Calculations on Ta2NbMoP4 in P3m1 with hybrid DFT (HSE06) yield a heat of formation of -1.0 eV per atom. With DFT (r2SCAN), we obtain for ordered CuScSe0.5S0.5Te in No. 5 (on the lattice of Cu2Ga2SeSTe2) (remark: without LO-TO splitting) a top zone-centre optical mode of 382 cm^-1. With DFT (PBEsol), we obtain for Ga4B2As3Sb3 in No. 156 (+1% biaxial strain in the (0001) plane) a lowest optical phonon frequency at Γ (imaginary shown as negative) of 31.52 cm^-1. With DFT (PBEsol), we obtain for K4ZnSb2 in R-3m a heat of formation of -0.4 eV per atom. Calculations on PbSi2CGe2 in P3m1 with DFT (PBEsol) (remark: without LO-TO splitting) yield a top zone-centre optical mode of 728 cm^-1. Calculations on ordered YAl0.5In0.5I4 in No. 2 with SCAN (remark: doubtful: it includes the strain energy of another functional's geometry) yield a heat of formation of -1.3 eV per atom. Calculations on Pt2InZn in No. 47 with PET-OMAD-S (machine-learned potential) yield a volume per atom of 16 A^3/atom. With PET-MAD-S 1.6 (machine-learned potential), we obtain for ordered In0.75Al0.25P0.25Sb0.75 in No. 156 a volume per atom of 31 A^3/atom. With hybrid DFT (HSE06), we obtain for CsCdP in No. 129 an average electron effective mass of 0.27 m_0. With B3LYP, we obtain for CaMnS2O8 in No. 12 a Debye temperature (elastic) of 455.4 K. Calculations on aluminium nitride in No. 136 (+2% biaxial strain in the (110) plane) with PET-MAD-S 1.6+D3(BJ) (machine-learned potential) yield an E_strain of 11.14 meV atom⁻¹ and an average in-plane stress (σ_xx + σ_yy)/2 (tensile > 0) of 8.143 GPa. With AM05, we obtain for CuSbS in Pmn21 (remark: doubtful: it includes the strain energy of another functional's geometry) a heat of formation of -0.1 eV per atom. With r2SCAN+rVV10, we obtain for plumbous oxide in No. 62 (-2% biaxial strain in the (100) plane) an a of 12.23 angstrom, a lattice parameter b of 3.425 angstrom, a length of lattice vector c of 3.495 angstrom, a density ρ of 10.13 g/cc, a ⟨d_NN⟩ of 2.222 angstrom and a shortest Pb–X distance (X in the first shell) of 2.222 angstrom. Experimentally, unstrained PbO (phase not stated) has a density of 9.35 g/cm³. With PET-MAD-S 1.6 (machine-learned potential), we obtain for Ti2TaNbC4 in P4mm a C44 of 142.2 GPa, a ν_VRH of 0.211, a longitudinal wave velocity of the polycrystalline aggregate of 7.723 km/s, a transverse sound velocity v_t of the polycrystalline aggregate of 4.674 km/s and a Debye temperature (elastic) of 697.5 K. Calculations on AgMnInS3 in No. 1 (+2% biaxial strain in the (001) plane, other dimensions held) with SevenNet-l3i5 (machine-learned potential) yield a highest Γ-point phonon frequency of the simulation cell of 293.7 cm^-1, an E_strain of 6.885 meV atom⁻¹ and an average in-plane stress (σ_xx + σ_yy)/2 (tensile > 0) of 2.206 GPa. With B3LYP, we obtain for FeRuGa6 in No. 31 a transverse sound velocity v_t of the polycrystalline aggregate of 3.081 km/s and a Debye temperature (elastic) of 392.9 K. With DFT (r2SCAN), we obtain for NiAu8 in No. 139 (remark: without LO-TO splitting) a top zone-centre optical mode of 144 cm^-1. Calculations on TiW2RuN2 in Imm2 with DFT (r2SCAN) yield a density ρ of 12.76 g/cc, a ⟨d_NN⟩ of 2.088 angstrom, an a of 4.180 angstrom, a lattice parameter b of 4.238 angstrom, a length of lattice vector c of 7.999 angstrom and a mean W-site bond distance (CN = 3) of 2.106 angstrom. Calculations on ordered Sn0.2Ge0.8S0.4Se0.6 in No. 160 with PET-OMat-S (machine-learned potential) yield a C44 of 27.38 GPa, a ν_VRH of 0.258, a longitudinal wave velocity of the polycrystalline aggregate of 3.495 km/s, a transverse sound velocity v_t of the polycrystalline aggregate of 1.997 km/s and a Debye temperature (elastic) of 230.0 K. With DFT (PBEsol), we obtain for Ir2Ni in No. 164 (-1% uniaxial strain along [11-20]) a magnetic moment per atom of 0.0 μB/atom. With DFT (r2SCAN), we obtain for lithium niobate-type magnesium titanium trioxide (+2% uniaxial strain along [11-20]) an E_strain of 3.263 meV atom⁻¹ and a uniaxial stress (+ tensile, − compressive) of 5.167 GPa. Calculations on Cs3PS3 in No. 160 (+0.75% uniaxial strain along [1-100]) with DD-RSH-CAM yield a computed E_g^dir of 4.449 eV. Calculations on manganese monoselenide in No. 36 with DFT (PBEsol) yield a largest local magnetic moment (spin contribution) of 4.025 μB. With rev-vdW-DF2, we obtain for Hf2NbAg in P4/mmm a heat of formation of 0.0 eV per atom.